Simulation summary

Q: What does r2SCAN meta-GGA give for an O vacancy near the interface of amorphous La2O3 on amorphous SiO2 (0.5 Å into the amorphous La2O3 from interface 1, at a site bonded to 2 La + 1 Si) (remark: one site in one model; shallow levels aren't counted; a nearby site is lower; a lower state of another sort isn't counted; a lower structure may be missing)?
A: The q(EF = E_VBM), a-La2O3 is 2 e and the stable charge state at the CBM of amorphous La2O3 is 0.00 e.

Q: What does TASK give for an O vacancy near the interface of amorphous La2O3 on amorphous HfO2 (4.3 Å into the amorphous HfO2 from interface 1, at a site bonded to 3 Hf) (remark: one site in one model; shallow levels aren't counted; a nearby site is lower; a lower state of another sort isn't counted; includes a wider rearrangement of the stack; a lower structure may be missing)?
A: The q(EF = E_VBM), a-La2O3 is 2 e and the stable charge state at the CBM of amorphous La2O3 is 0.00 e.